* Si-O bond breaking by HF2⁻(aq) in SiO2 modeled as a Si(OSiH3)F2-OSiH3 cluster, 2 additional explicit waters, etchant concentration 1 mol/L, associative mechanism, alternative to the lowest-energy path located: LC-ωPBE-D3(BJ)/SMD//B3LYP-D4 (remark: this method missed its lab check) ΔG‡ at 25 °C (maximum rise in G from the reactants or any prior minimum) 37.8 kJ mol⁻¹
* aqueous acid etch step on an oxidized Hf nitride surface (cluster Hf(OH)3-NHHf(OH)3, Hf-N bond hydrolyzed with H3O⁺), 3 additional explicit water molecules, 1 M etchant, hydrolysis: PBE0-D3(BJ)/SMD//B3LYP-D4 (remark: this method missed its lab check; the vibrations don't confirm a saddle; the metal has fewer neighbors than in many solids, so may react far more easily than its film; the metal may hold too few waters; ωB97M-V's barriers on metals are below measured ones; forms with a further bridge, which can be much lower, were left out) ΔG‡ at 25 °C (maximum rise in G from the reactants or any prior minimum) 50.1 kJ mol⁻¹, common logarithm of the transition-state theory (TST) rate per bond per second in 1 molar etchant at 25 °C 4.0
* aqueous acid attack by H3O⁺ on cluster-modeled AlP (AlCl2(H2O)-PH2) with hydrolytic Al-P bond rupture, 3 additional explicit water molecules, 1 M etchant, hydrolysis: r2SCAN-D4/SMD//B3LYP-D4 (remark: this method missed its lab check; the metal has fewer neighbors than in many solids, so may react far more easily than its film; the metal may hold too few waters; ωB97M-V's barriers on metals are below measured ones) ΔG‡ at 25 °C (maximum rise in G from the reactants or any prior minimum) 24.5 kJ mol⁻¹, common logarithm of the transition-state theory (TST) rate per bond per second in 1 molar etchant at 25 °C 8.5
* Ge-Ge bond of the germanium cluster model Ge(OH)3-GeH3 undergoing oxidation by H2O2 plus NH3 in aqueous solution, 3 additional explicit water molecules, 1 M preassociated etchant, stepwise oxidation: LC-ωPBE-D3(BJ)/SMD//B3LYP-D4 (remark: this method missed its lab check; ωB97M-V's barriers for Ge and SiGe are far above those from measured etch rates) ΔG‡ at 25 °C (maximum rise in G from the reactants or any prior minimum) 131.3 kJ mol⁻¹, base-10 logarithm of the per-bond Eyring rate in s⁻¹ at 25 °C and a pre-associated etchant concentration of 1 mol L⁻¹ -10.2
* the aqueous cleavage of the Mo-O bond of MoO2(OH)-OMoO2OH (a cluster model of MoO3) by H3PO4, 2 further explicit waters, etchant at 1 mol/L, a path on which the metal first binds the new group: ωB97M-V/SMD//B3LYP-D4 (remark: this method missed its lab check; a lower path may exist; the metal has fewer neighbors than in many solids, so may react far more easily than its film; the metal may hold too few waters; ωB97M-V's barriers on metals are below measured ones; forms with a further bridge, which can be much lower, were left out) ΔG‡ at 25 °C (maximum rise in G from the reactants or any prior minimum) 34.6 kJ mol⁻¹, common logarithm of the transition-state theory (TST) rate per bond per second in 1 molar etchant at 25 °C 6.7
* the aqueous oxidation of the Si-Si bond of Si(SiH3)(OH)2-SiH3 (a cluster model of silicon) by H2O2, 6 further explicit waters, etchant at 1 mol/L, an alternative to the lowest path found, multistep oxidation: ωB97M-V/C-PCM//B3LYP-D4 (remark: this method missed its lab check) ΔG‡ at 25 °C (maximum rise in G from the reactants or any prior minimum) 97.8 kJ mol⁻¹
* Si-O bond-breaking reaction between the SiON model cluster Si(OH)3-OSi(NH2)3 and water in aqueous solution, in neat water with 3 additional explicit waters, associative route: LC-ωPBE-D3(BJ)/SMD//B3LYP-D4 (remark: this method missed its lab check) ΔG‡ at 25 °C (maximum rise in G from the reactants or any prior minimum) 71.9 kJ mol⁻¹, common logarithm of the transition-state theory (TST) rate per bond per second in pure water at 25 °C 0.2
* water-induced Ge–Si bond scission in aqueous Ge(SiH3)(OH)2-SiH3 (a molecular model of SiGe), in pure water, 4 extra waters treated explicitly, direct reaction without adduct formation, not the most favorable pathway found: PBE0-D3(BJ)/SMD//B3LYP-D4 (remark: this method missed its lab check; ωB97M-V's barriers for Ge and SiGe are far above those from measured etch rates) ΔG‡ at 25 °C (maximum rise in G from the reactants or any prior minimum) 145.2 kJ mol⁻¹